When an In atom (bonded to 6 O at 2.01 to 2.56 Å) in amorphous In-Ga-Zn oxide (In:Ga:Zn = 10:1:1) (defect-free, quenched sample 4) is calculated with LAK on r²SCAN geometries (remark: such values missed their lab check, which had only other elements; a learned potential made the glass), the C_Q(¹¹⁵In) is 321 MHz.
We ran HSE06 on r²SCAN geometries on an In atom (bonded to 6 O at 2.14 to 2.27 Å) in amorphous InGaZnO4 (cooled at 3 K/ps) (defect-free, quenched sample 5) (remark: such values missed their lab check, which had only other elements; a learned potential made the glass) and found that its C_Q(¹¹⁵In) is 183 MHz.